First-principles data

| Formula | Symmetry | Functional | Result |
|---|---|---|---|
| Ag$_3$Pd$_4$Zn | I4/mmm | r2SCAN | ε″ (interband, 3 eV) 8.9; ε″ (interband, 5 eV) 4.4 |
| Hf2Co | Pnma | r2SCAN | ε″ (interband, 0.5 eV) 45; ε″ (interband, 0.75 eV) 27; ε″ (interband, 1 eV) 21; ε″ (interband, 1.25 eV) 23; ε″ (interband, 1.5 eV) 27; ε″ (interband, 2 eV) 21 |
| Cu$_5$Y$_3$ | Cmcm | r2SCAN | ε″ (interband, 0.5 eV) 103; ε″ (interband, 0.75 eV) 73; ε″ (interband, 1 eV) 49; ε″ (interband, 1.25 eV) 35; ε″ (interband, 1.5 eV) 24; ε″ (interband, 2 eV) 11 |
| ZrTi2Mn | Immm | r2SCAN | ε″ (interband, 3 eV) 20; ε″ (interband, 5 eV) 11 |
| Ca3Ag8Au | R3m | r2SCAN | ε″ (interband, 3 eV) 3.5; ε″ (interband, 5 eV) 4.0 |
| AuRuY$_2$ | Fm$\bar{3}$m | r2SCAN | ε″ (interband, 3 eV) 11; ε″ (interband, 5 eV) 8.8 |
| CaMg14Zr | P4/mmm | r2SCAN | ε″ (interband, 3 eV) 7.1; ε″ (interband, 5 eV) 1.4 |
| AuNi$_3$Si$_4$Y$_2$ | P$\bar{4}$m2 | r2SCAN | ε″ (interband, 3 eV) 12; ε″ (interband, 5 eV) 9.0 |